First-principles data

## AgAsO3 (110) (C2/m), 12.2 Å thin film
HSE results
electron affinity: 4.9 eV

## Ag2TlAsS4 (010) (I222), 16.9 Å thin film
GGA-PBEsol results
surface energy: 0.2 J/m²

## ordered Hf0.5Zr0.5V2 (F-43m), Zr(V)^×, 24-atom simulation cell
r²SCAN+SOC results
density of states within about 0.4 eV of the Fermi level: 1.723 states/eV per atom

## Ag2PbGeS4 (Ama2), Br(S) (site 3 of 3), 4.17% Br doping
HSE results
theoretical widest gap near the Fermi level: 1.563 eV
theoretical gap between filled and empty levels: 0.000 eV
experiment: undoped Ag2PbGeS4 (orthorhombic, Ama2): band gap 1.68 eV

## SrAgCuGe2 (I-4m2), Ag(i)^×, 25-atom supercell, elemental reference states
optB88-vdW results
remark: doubtful: it includes the strain energy of another functional's geometry
formation energy: 2.3 eV

## Rh2AgGa2 (P4/mbm), V(Ag)^×, 30-atom simulation cell
r²SCAN results
density of states within about 0.4 eV of the Fermi level: 0.354 states/eV per atom

## ordered Cs0.75Rb0.25SrSb (I4mm)
r²SCAN results
mean electron effective mass: 0.25 electron masses

## BaPtPd2 (C2/m), V(Pd)^×, 36-atom simulation cell
GGA-PBEsol results
density of states within about 0.4 eV of the Fermi level: 0.668 states/eV per atom